Calculated properties

Calculations on rhombohedral Sr2LaAl9 [R-3m, No. 166] with r²SCAN yield an enthalpy of formation of -0.3 eV/atom. Calculations on rhombohedral HgIn4As4Se [R3m, No. 160] with SevenNet-l3i5+D3(BJ) (machine-learned potential) yield an enthalpy of formation of -0.2 eV/atom. With LDA, we obtain for tetragonal Y2AgCu [P4/mmm, No. 123] an enthalpy of formation of -0.3 eV/atom. Calculations on monoclinic CaMg3H4N4 [P2, No. 3] with PBEsol yield an enthalpy of formation of -0.7 eV/atom. Calculations on trigonal InAl5N6 [P31m, No. 157] with HSE06 (remark: doubtful: it includes the strain energy of another functional's geometry) yield an enthalpy of formation of -1.3 eV/atom. With PBEsol, we obtain for Au2AlAsS4 [P1] an enthalpy of formation of -0.3 eV/atom. With RPA@r2SCAN, we obtain for cubic NbNiGe [F-43m, No. 216] an enthalpy of formation of -0.3 eV/atom. With PBEsol, we obtain for tetragonal Co2Pt8ZnCd [I4/mmm, No. 139] an enthalpy of formation of -0.2 eV/atom. Calculations on tetragonal Ba2Al7Sn [P-4m2, No. 115] with AM05 yield an enthalpy of formation of -0.2 eV/atom. Calculations on tetragonal Ti4MoIr3 [I4/mmm, No. 139] with LAK (remark: doubtful: it includes the strain energy of another functional's geometry) yield an enthalpy of formation of -0.9 eV/atom. With PET-OMat-S (machine-learned potential), we obtain for tetragonal ordered AlP0.8Sb0.2 [I-4, No. 82] an enthalpy of formation of -0.5 eV/atom. Calculations on cubic MgCuIn [F-43m, No. 216] with LDA yield an enthalpy of formation of -0.1 eV/atom. Calculations on orthorhombic TiW3 [Cmcm, No. 63] with HSE06 (remark: doubtful: it includes the strain energy of another functional's geometry) yield an enthalpy of formation of 0.0 eV/atom. With PBEsol, we obtain for orthorhombic K4Na3LiS2Se2 [Fmm2, No. 42] an enthalpy of formation of -1.1 eV/atom. Calculations on tetragonal AgIn4AlSe8 [P-42m, No. 111] with PBEsol yield an enthalpy of formation of -0.5 eV/atom. With HSE06, we obtain for tetragonal NbSi2C3 [I-4m2, No. 119] (remark: doubtful: it includes the strain energy of another functional's geometry) an enthalpy of formation of 0.1 eV/atom.